Calculated properties

Compound & System & Method & Remark & Result \\
\hline
amorphous In-Ga-Zn oxide (In:Ga:Zn = 2:1:1) & O atom (bonded to 2 In and 1 Ga at 1.88 to 2.12 Å), defect-free, quenched sample 6 & LAK on r2SCAN geometries & such values missed their lab check; a learned potential made the glass & quadrupole coupling C_Q of ¹⁷O 4.91 MHz \\
amorphous InGaZnO_x (In/Ga/Zn molar ratio 2/2/1) & O atom (bonded to 2 In and 1 Ga; 3.80 Å from the defect) at interstitial H (charge -1; as H on metal; nearest metals Ga at 1.5 Å, Ga at 2.5 Å, In at 2.6 Å, In at 3.0 Å and In at 3.1 Å) & r2SCAN & such values missed their lab check; a learned potential made the glass; usually not the lowest form at this charge; includes a lasting rearrangement of the glass & quadrupole coupling C_Q of ¹⁷O 4.82 MHz; field-gradient asymmetry η 0.59 \\
a-InGaZnO$_{4}$ (cooling rate 270 K/ps) & O atom (bonded to 2 In and 1 Ga at 1.86 to 2.13 Å), defect-free, quenched sample 3 & LAK on r2SCAN geometries & such values missed their lab check; a learned potential made the glass & quadrupole coupling C_Q of ¹⁷O 4.30 MHz \\
amorphous InGaZnO_x (In/Ga/Zn molar ratio 1/3/2) & O atom (bonded to 2 In and 1 Ga; 3.66 Å from the defect) at interstitial H (charge -1; as a hydroxyl; nearest metals Ga at 2.4 Å, Zn at 2.5 Å, In at 3.1 Å, Ga at 3.4 Å and Zn at 3.7 Å) & r2SCAN & such values missed their lab check; a learned potential made the glass; it may ionize in a larger cell; metals trap two of the electrons, and in HSE06 such forms are almost never as stable as charge +1 & quadrupole coupling C_Q of ¹⁷O 4.21 MHz; field-gradient asymmetry η 0.61 \\
amorphous In-Zn oxide (In:Zn = 5:1) & O atom (bonded to 4 In; 3.12 Å from the defect) at an O vacancy (charge 0; the missing O was bonded to 4 In; nearest metals In at 2.0 Å, In at 2.1 Å, In at 2.3 Å, In at 2.4 Å and In at 3.5 Å) & r2SCAN & such values missed their lab check; a learned potential made the glass; it may ionize in a larger cell; the sign means little, as η is near 1 & quadrupole coupling C_Q of ¹⁷O 1.01 MHz; field-gradient asymmetry η 1 \\
amorphous InGaZnO_x (In/Ga/Zn molar ratio 3/1/2) & O atom (bonded to 3 In and 1 Zn at 2.01 to 2.34 Å), defect-free, quenched sample 7 & r2SCAN with semicore states & such values missed their lab check; a learned potential made the glass & quadrupole coupling C_Q of ¹⁷O 4.29 MHz \\
amorphous In-Ga-Zn oxide (In:Ga:Zn = 4:2:3) & O atom (bonded to 1 In, 1 Ga and 2 Zn; 3.32 Å from the defect) at an O vacancy (charge +2; the missing O was bonded to 1 In, 1 Ga and 1 Zn; nearest metals Zn at 2.0 Å, Ga at 2.5 Å, In at 2.5 Å, Zn at 3.2 Å and Ga at 3.6 Å) & LAK on r2SCAN geometries & such values missed their lab check; a learned potential made the glass & quadrupole coupling C_Q of ¹⁷O 3.38 MHz \\
amorphous In-Ga-Zn oxide (In:Ga:Zn = 1:1:4) & O atom (bonded to 4 Zn at 1.90 to 2.05 Å), defect-free, quenched sample 3 & r2SCAN with semicore states & such values missed their lab check; a learned potential made the glass & quadrupole coupling C_Q of ¹⁷O 2.66 MHz \\
amorphous In2O3 & O atom (bonded to 4 In; 2.40 Å from the defect) at an O vacancy holding two H (charge 0; as two H on metals; the missing O was bonded to 4 In; nearest metals In at 2.0 Å, In at 2.2 Å, In at 2.3 Å, In at 2.6 Å and In at 3.7 Å) & r2SCAN & such values missed their lab check; a learned potential made the glass & quadrupole coupling C_Q of ¹⁷O -2.57 MHz; field-gradient asymmetry η 0.63 \\
amorphous Ga$_{2}$O$_{3}$ (a-Ga$_{2}$O$_{3}$) & O atom (bonded to 3 Ga; 3.80 Å from the defect) at interstitial H (charge +1; as a hydroxyl; nearest metals Ga at 2.4 Å, Ga at 2.5 Å, Ga at 2.7 Å, Ga at 3.1 Å and Ga at 3.3 Å) & LAK on r2SCAN geometries & such values missed their lab check; a learned potential made the glass; includes a lasting rearrangement of the glass & quadrupole coupling C_Q of ¹⁷O 5.46 MHz \\
amorphous In-Ga mixed oxide with a molar In-to-Ga ratio of 1:5 & O atom (bonded to 3 Ga; 3.04 Å from the defect) at an O vacancy holding two H (charge +2; as one H on metal and a hydroxyl; the missing O was bonded to 3 Ga; nearest metals Ga at 2.0 Å, Ga at 2.2 Å, Ga at 2.6 Å, Ga at 3.2 Å and Ga at 3.4 Å) & LAK on r2SCAN geometries & such values missed their lab check; a learned potential made the glass & quadrupole coupling C_Q of ¹⁷O 4.96 MHz \\
amorphous InGaZnO_x (In/Ga/Zn molar ratio 1/1/2) & O atom (bonded to 3 In and 1 Zn; 2.95 Å from the defect) at an O vacancy holding one H (charge +1; as H on metal; the missing O was bonded to 1 Ga and 2 Zn; nearest metals Zn at 1.7 Å, Zn at 1.8 Å, Ga at 2.6 Å, Zn at 3.1 Å and Ga at 3.2 Å) & LAK on r2SCAN geometries & such values missed their lab check; a learned potential made the glass & quadrupole coupling C_Q of ¹⁷O 3.11 MHz \\
amorphous InGaZnO_x (In/Ga/Zn molar ratio 1/4/1) & O atom (bonded to 1 In, 1 Ga and 1 Zn; 3.22 Å from the defect) at an O vacancy (charge 0; the missing O was bonded to 3 Ga; nearest metals Ga at 1.6 Å, Ga at 1.7 Å, Ga at 2.4 Å, Ga at 2.8 Å and Ga at 3.2 Å) & HSE06 on r2SCAN geometries & such values missed their lab check; a learned potential made the glass & quadrupole coupling C_Q of ¹⁷O 5.48 MHz \\
amorphous InGaZnO_x (In/Ga/Zn molar ratio 2/1/2) & O atom (bonded to 1 In, 1 Ga and 1 Zn; 2.81 Å from the defect) at an O vacancy holding one H (charge -1; as H on metal; the missing O was bonded to 2 In, 1 Ga and 1 Zn; nearest metals Zn at 1.9 Å, In at 2.0 Å, In at 2.5 Å, Ga at 2.6 Å and Zn at 3.2 Å) & LAK on r2SCAN geometries & such values missed their lab check; a learned potential made the glass; metals trap two of the electrons, and in HSE06 such forms are almost never as stable as charge +1 & quadrupole coupling C_Q of ¹⁷O 4.49 MHz \\
amorphous In-Zn mixed oxide with a molar In-to-Zn ratio of 1:5 & O atom (bonded to 4 Zn; 3.31 Å from the defect) at interstitial H (charge +1; as a hydroxyl; nearest metals Zn at 2.4 Å, Zn at 2.5 Å, Zn at 2.6 Å, Zn at 2.6 Å and Zn at 2.7 Å) & r2SCAN & such values missed their lab check; a learned potential made the glass; includes a lasting rearrangement of the glass & quadrupole coupling C_Q of ¹⁷O -2.23 MHz; field-gradient asymmetry η 0.68 \\
amorphous In-Zn mixed oxide with a molar In-to-Zn ratio of 2:1 & O atom (bonded to 3 In and 1 Zn; 3.02 Å from the defect) at interstitial H (charge +1; as a hydroxyl; nearest metals Zn at 2.4 Å, Zn at 2.5 Å, In at 2.6 Å, In at 2.7 Å and In at 2.9 Å) & HSE06 on r2SCAN geometries & such values missed their lab check; a learned potential made the glass & quadrupole coupling C_Q of ¹⁷O -2.85 MHz \\
amorphous InGaZnO_x (In/Ga/Zn molar ratio 2/3/1) & O atom (bonded to 2 Ga and 1 Zn; 2.48 Å from the defect) at an O vacancy holding one H (charge -1; as H on metal; the missing O was bonded to 1 In and 2 Ga; nearest metals Ga at 1.8 Å, Ga at 1.8 Å, In at 2.1 Å, Ga at 3.6 Å and Ga at 3.6 Å) & r2SCAN & such values missed their lab check; a learned potential made the glass; it may ionize in a larger cell; metals trap two of the electrons, and in HSE06 such forms are almost never as stable as charge +1; the sign means little, as η is near 1 & quadrupole coupling C_Q of ¹⁷O 5.05 MHz; field-gradient asymmetry η 0.94 \\
amorphous In-Ga mixed oxide with a molar In-to-Ga ratio of 1:1 & O atom (bonded to 2 In and 1 Ga; 3.29 Å from the defect) at interstitial H (charge +1; as a hydroxyl; nearest metals In at 2.6 Å, Ga at 2.8 Å, In at 2.8 Å, Ga at 3.0 Å and Ga at 3.0 Å) & LAK on r2SCAN geometries & such values missed their lab check; a learned potential made the glass & quadrupole coupling C_Q of ¹⁷O 5.18 MHz \\
amorphous InGaZnO_x (In/Ga/Zn molar ratio 5/1/3) & O atom (bonded to 3 In and 1 Zn; 3.63 Å from the defect) at an O vacancy (charge 0; the missing O was bonded to 2 In and 2 Zn; nearest metals Zn at 1.7 Å, Zn at 1.8 Å, In at 2.4 Å, In at 2.7 Å and Zn at 2.7 Å) & r2SCAN & such values missed their lab check; a learned potential made the glass & quadrupole coupling C_Q of ¹⁷O 1.36 MHz; field-gradient asymmetry η 0.75 \\
amorphous In-Zn mixed oxide with a molar In-to-Zn ratio of 1:3 & O atom (bonded to 1 In and 3 Zn; 2.66 Å from the defect) at an O vacancy (charge +2; the missing O was bonded to 1 In and 3 Zn; nearest metals Zn at 1.7 Å, In at 2.0 Å, Zn at 2.6 Å, Zn at 3.1 Å and Zn at 3.2 Å) & r2SCAN & such values missed their lab check; a learned potential made the glass & quadrupole coupling C_Q of ¹⁷O 2.21 MHz; field-gradient asymmetry η 0.80 \\
amorphous In-Zn mixed oxide with a molar In-to-Zn ratio of 1:1 & O atom (bonded to 1 In and 3 Zn; 3.16 Å from the defect) at an O vacancy (charge +2; the missing O was bonded to 3 In and 1 Zn; nearest metals Zn at 2.1 Å, In at 2.2 Å, In at 2.5 Å, In at 2.7 Å and Zn at 3.4 Å) & r2SCAN & such values missed their lab check; a learned potential made the glass; the sign means little, as η is near 1 & quadrupole coupling C_Q of ¹⁷O 4.03 MHz; field-gradient asymmetry η 0.98 \\
amorphous In-Ga mixed oxide with a molar In-to-Ga ratio of 3:1 & O atom (bonded to 3 In and 1 Ga at 1.98 to 2.29 Å), defect-free, quenched sample 3 & r2SCAN & such values missed their lab check; a learned potential made the glass & quadrupole coupling C_Q of ¹⁷O -1.98 MHz; field-gradient asymmetry η 0.42 \\
amorphous Ga-Zn mixed oxide with a molar Ga-to-Zn ratio of 2:1 & O atom (bonded to 1 Ga and 2 Zn; 3.65 Å from the defect) at interstitial H (charge -1; as a hydroxyl; nearest metals Ga at 2.4 Å, Ga at 2.4 Å, Ga at 2.5 Å, Ga at 2.5 Å and Ga at 2.6 Å) & r2SCAN & such values missed their lab check; a learned potential made the glass; metals trap two of the electrons, and in HSE06 such forms are almost never as stable as charge +1 & quadrupole coupling C_Q of ¹⁷O 5.39 MHz; field-gradient asymmetry η 0.42 \\
amorphous InGaZnO_x (In/Ga/Zn molar ratio 3/1/1) & O atom (bonded to 3 In and 1 Zn; 2.94 Å from the defect) at interstitial H (charge -1; as H on metal; nearest metals Zn at 1.6 Å, Zn at 1.7 Å, In at 2.6 Å, In at 2.7 Å and In at 3.5 Å) & r2SCAN & such values missed their lab check; a learned potential made the glass; usually not the lowest form at this charge; includes a lasting rearrangement of the glass & quadrupole coupling C_Q of ¹⁷O 2.47 MHz; field-gradient asymmetry η 0.29 \\
amorphous InGaZnO_x (In/Ga/Zn molar ratio 1/3/6) & O atom (bonded to 1 Ga and 3 Zn; 3.59 Å from the defect) at an O vacancy (charge 0; the missing O was bonded to 1 In and 2 Zn; nearest metals Zn at 1.6 Å, Zn at 1.7 Å, In at 1.9 Å, Zn at 3.0 Å and Zn at 3.0 Å) & LAK on r2SCAN geometries & such values missed their lab check; a learned potential made the glass & quadrupole coupling C_Q of ¹⁷O -1.95 MHz \\